DFT results

Q: What does PBE give for the (010) surface of Ni2GeSi (space group P21/m) (6.8 Å film)?
A: The surface energy per unit area is 1.59 J m⁻².

Task: estimate the PBEsol result for the (100) surface of ordered Ta0.25Nb0.75S2 (space group No. 65) (8.5-Å-thick slab).
Answer: surface energy per unit area 0.47 J m⁻²

Q: What does PBEsol give for the (11-20) surface of ordered GaAs0.8Sb0.2 (space group No. 160) (6.2-Å-thick slab) (remark: doubtful: it includes the strain energy of another functional's geometry)?
A: The surface energy per unit area is 0.68 J m⁻².

Task: estimate the PET-MAD-S 1.6 (machine-learned potential) result for the (11-20) surface of ordered Hg0.5Zn0.5Se0.5Te0.5 (space group No. 160) (6.5-Å-thick slab).
Answer: surface energy per unit area 0.30 J m⁻²

Q: What does revPBE give for the (10-10) surface of Re2N (space group No. 194) (5.0-Å-thick slab) (remark: doubtful: it includes the strain energy of another functional's geometry)?
A: The surface energy per unit area is 1.72 J m⁻².

Task: estimate the PBEsol result for the (100) surface of PtCoAl (space group No. 107) (6.9-Å-thick slab).
Answer: surface energy per unit area 2.01 J m⁻²

Q: What does PBEsol give for the (11-20) surface of wurtzite BeO (space group P63mc) (10.8 Å film)?
A: The surface energy per unit area is 1.59 J m⁻².

Q: What does PBE+U give for the (0001) surface of Li2MnO2 (space group No. 164) (20.9-Å-thick slab) (remark: doubtful: it includes the strain energy of another functional's geometry)?
A: The surface energy per unit area is 0.38 J m⁻².

Q: What does MACE-MPA-0 (machine-learned potential) give for the (110) surface of Ti4AgCu (space group P4/mmm) (8.2 Å film)?
A: The surface energy per unit area is 1.57 J m⁻².

Q: What does PBE give for the (11-20) surface of NaCuAs (space group No. 194) (6.1-Å-thick slab)?
A: The surface energy per unit area is 0.77 J m⁻².

Q: What does r²SCAN give for the (010) surface of FeNiB2 (space group No. 31) (15.6-Å-thick slab) (remark: doubtful)?
A: The surface energy per unit area is 2.64 J m⁻².

Task: estimate the PBEsol result for the (010) surface of ScInN2 (space group C2/m) (6.5 Å film).
Answer: surface energy per unit area 2.11 J m⁻²

Task: estimate the PBE result for the (11-20) surface of Sn2CGe (space group No. 160) (4.0-Å-thick slab).
Answer: surface energy per unit area 0.42 J m⁻²

Q: What does PET-OMat-S+D3(BJ) (machine-learned potential) give for the (100) surface of In2NP (space group No. 31) (7.6-Å-thick slab)?
A: The surface energy per unit area is 0.94 J m⁻².

Q: What does PBEsol+D3 give for the (001) surface of CdO (space group No. 136) (3.6-Å-thick slab) (remark: doubtful: it includes the strain energy of another functional's geometry)?
A: The surface energy per unit area is 1.20 J m⁻².
Experiment gives CdO (Fm-3m) a mean surface energy of 0.5 J/m² (rough surface enthalpy from heat of dissolution of powder, heat of solution calorimetry).

Task: estimate the PBEsol result for the (100) surface of C54 TiSi2 (6.0-Å-thick slab) (remark: doubtful: it includes the strain energy of another functional's geometry).
Answer: surface energy per unit area 2.39 J m⁻²